Computed values

gaseous Re(O)H⁻, anion of: hydridooxorhenium / ωB97M-V//ωB97X-D3(BJ) / GS spin multiplicity 4
lone Ru adatom at an A step (square microfacet) of Ru(0001), with Al at every third step-edge site / transition-state theory on RPBE with PBEsol's prefactor (remark: the same calculation in r2SCAN+rVV10 missed its lab check on barriers; the added element's arrangement is assumed) / rate constant k(25 °C) per path for hops along the step's lower edge 6.1e-10 s⁻¹ / rate constant k(100 °C) per path for hops along the step's lower edge 1.6e-05 s⁻¹ / rate constant k(250 °C) per path for hops along the step's lower edge 1.7 s⁻¹ / rate constant k(400 °C) per path for hops along the step's lower edge 1000 s⁻¹
gas-phase reaction Al(hfac)3 → Al(hfac)2 + hfac, hfac: hexafluoroacetylacetonato / r2SCAN-D4//PBE0-D3(BJ) (remark: not checked against measurements; the program warned about an electronic state) / BDE_298 393.1 kJ mol⁻¹
Mo (#229), [-111] step on the (211) surface, unreconstructed, monatomic step, from vicinal (734), terrace width 15.5 Å / r2SCAN+rVV10 on rescaled PBEsol geometries (remark: such dipoles came out smaller than the few measured ones) / step dipole per period along the edge (positive values lower the work function) -0.039 D
(2×1)-reconstructed Si(100) with each dimer capped by one OH and one H (OH groups all on the same side of the row), reaction O-[C3H9Si]* + MoO2Cl2 → O-MoOCl2(O[C3H9Si])* at a full inhibitor layer of (dimethylamino)trimethylsilane (bound by SiMe3(NMe2) + H* → SiC3H9* + C2H7N; 3.4 per nm²), in-plane cell area 1.18 nm², pressure of the gas 10 Pa / transition-state theory on rev-vdW-DF2//r2SCAN+rVV10 (remark: not checked against measurements; the product can fall back, so it assumes a further step that takes 1 s; with estimated vibrations) / log10(r_net / s⁻¹) per site at 250 °C, competing reactions neglected -21.7 / log10(r_net / s⁻¹) per site at 400 °C, competing reactions neglected -18.6 / log10(r_net / s⁻¹) per site at 550 °C, competing reactions neglected -17.7
electron-induced cleavage of a free RuH(CO)3 molecule into neutral RuH(CO)2, the CO⁺ fragment ion and 2 outgoing electrons / CCSD(T)//ωB97X-D3(BJ) (remark: not checked against measurements) / 0 K thermochemical threshold energy 15.56 eV
substitutional Au on the S site in freestanding 1T-SnS2 monolayer / r2SCAN+rVV10 (remark: depends on the cell's size; such values missed their lab check) / acceptor level (0/-) above E_v 2.17 eV / acceptor level (0/-) below E_c -0.21 eV / defect level ε(0/-1) with respect to the vacuum level -4.95 eV
amorphous multicomponent oxide with In, Ga and Zn cations in a mole ratio of 3:1:2, In atom (with a share of the trapped electrons; neighbours O at 2.12, 2.14, 2.30 and 2.37 Å; nearest metal In at 2.87 Å; 1.69 Å from the defect) at an O vacancy holding one H (charge -1; as H on metal; the missing O was bonded to 2 In and 2 Zn; nearest metals In at 1.3 Å, In at 1.7 Å, In at 2.8 Å, Zn at 3.8 Å and Ga at 3.8 Å) / LAK on r2SCAN geometries (remark: such values missed their lab check, which had only other elements; a learned potential made the glass; metals trap two of the electrons, and in HSE06 such forms are almost never as stable as charge +1) / ¹¹⁵In quadrupolar coupling constant C_Q 375 MHz / quadrupole asymmetry parameter η 0.52